* BiMoS3 (space group P1): r2SCAN+rVV10 crystal density 5.99 g/cm^3, energy above the lowest-energy combination of other phases 80 meV/atom, E_coh 4.22 eV/atom, Fermi-level density of states 0.18 per eV per atom
* ZnAlPO (space group P1): r2SCAN+rVV10 volume per atom 15 A^3/atom
* TiTa3C (space group P4/nmm): r2SCAN meta-GGA volume per atom 15 A^3/atom
* alumina (space group I4/m): r2SCAN meta-GGA r2SCAN-calculated ε_inf 2.41 [observed: Al2O3 (phase not stated): electronic permittivity 3.1]
* Cs5Au6 (space group P4/mmm): r2SCAN meta-GGA volume per atom 36 A^3/atom
* MgCrN2 (space group R-3m): r2SCAN meta-GGA formation energy from the elements -0.8 eV/atom
* LiTcO4 (space group F-43m): the RPA on the volume (on r2SCAN's orbitals) equilibrium volume V0 within the random phase approximation (RPA) 24.92 A^3/atom
* KMn2AsTe (space group I4mm): r2SCAN+rVV10 formation energy from the elements -0.8 eV/atom
* Nb7C2 (space group I4/mmm): r2SCAN meta-GGA total magnetic moment per atom 0.0 μB/atom
* NbVO5 (space group Pmn2_1): r2SCAN meta-GGA formation energy from the elements -2.6 eV/atom
* Au2MoS4 (space group Pm): r2SCAN+rVV10 crystal density 6.90 g/cm^3, energy above the lowest-energy combination of other phases 63 meV/atom, E_coh 4.12 eV/atom
* CaCuO2 (space group I4_1/amd): r2SCAN+U formation energy from the elements -2.0 eV/atom
* MnTeO4 (space group I41md): r2SCAN+U (remark: the magnetic order is undecided) largest local moment 3.86 μ_B, saturation magnetization 0.76 T, magnitude of the spin polarization at the Fermi level 41 %, energy of the lowest non-ferromagnetic order relative to the ferromagnetic state 4 meV per magnetic atom
* Y2Cu3O6 (space group P6/mmm): r2SCAN+U B0 74 GPa
* GdMo5O8 (space group P2_1/c): r2SCAN+U largest local moment 6.87 μ_B, saturation magnetization 0.00 T, energy of the lowest non-ferromagnetic order relative to the ferromagnetic state -269 meV per magnetic atom
* Ni2PtO4 (space group P4122): r2SCAN+U volume per atom 11 A^3/atom
* MnCoIr2 (space group P4/mmm): r2SCAN meta-GGA total magnetic moment per atom 0.5 μB/atom
* FeCoB (space group P4/mbm): revTPSS crystal density 8.09 g/cm^3, Fermi-level density of states 0.87 per eV per atom
* Na3TbHfO5 (space group P-1): r2SCAN meta-GGA crystal density 6.22 g/cm^3, energy above the lowest-energy combination of other phases 21 meV/atom
* Zr3O2 (space group P6/mmm), treated as non-magnetic: r2SCAN meta-GGA volume per atom 15 A^3/atom
* CdCoS2 (space group R3m): r2SCAN meta-GGA shear modulus 23 GPa, Young's modulus E 61 GPa
* In2HfO5 (space group P1): r2SCAN meta-GGA crystal density 8.13 g/cm^3, energy above the lowest-energy combination of other phases 73 meV/atom, E_coh 5.68 eV/atom
* LiPt2Al (space group I4/mmm): r2SCAN meta-GGA B0 172 GPa
* Fe3TiO6 (space group Pna2_1): r2SCAN+U crystal density 4.68 g/cm^3